Calculated properties

Crystal & Space group & Case & experiment & Functional & Result \\
\hline
Cd1 Se1 Sn1 Te1 & P4/nmm & - & - & DFT-LDA & shear modulus (Hill average) 28.39 GPa; Young's modulus (Hill average) 73.59 GPa; Poisson's ratio (Hill average) 0.296 \\
Ge2 Ni1 Pd1 & P2$_{1}$/m & ε$_{biax}$ = -3% in the (001) plane & - & SevenNet-l3i5 (machine-learned potential) & energy relative to the unstrained cell 5.819 meV/atom; mean in-plane stress, positive in tension -2.159 GPa \\
demicheleite-(Br) (BiSBr) & Pnma & +1.2% uniaxial strain along [010] & - & PBE+D3(BJ) & hole mass (harmonic mean over directions) 0.739 m_e; energy relative to the unstrained cell 0.544 meV/atom; uniaxial stress, positive in tension 0.543 GPa \\
In7AlP7As & Pm & - & - & GGA-PBE & calculated band gap 0.61 eV \\
Br2 Hg1 & P4$_{2}$/nmc & ε$_{biax}$ = -2% in the (001) plane & unstrained Br2 Hg1 (rhombic, Cmc21): density 6.05 g/cm³ & r²SCAN+D3(BJ) & lattice constant a 4.106 Å; lattice constant c 11.67 Å; density 6.082 g/cm³; mean distance to the nearest neighbour 2.648 Å; shortest distance from Hg to its first shell of neighbours 2.648 Å; longest distance from Hg to its first shell of neighbours 2.648 Å \\
RuNiGe4 & R-3m & - & - & MACE-MPA-0 (machine-learned potential) & volume 16.6 Å³/atom \\
C4 Cr1 Nb1 W2 & Pmm2 & - & - & GGA-PBE & volume 10.3 Å³/atom \\
Al1 Ga2 In3 P6 & P31m & (0001) biaxial strain, ε$_{∥}$ = +2%, ε$_{⊥}$ = 0 & - & optB86b-vdW & hole mass (harmonic mean over directions) 0.211 m_e \\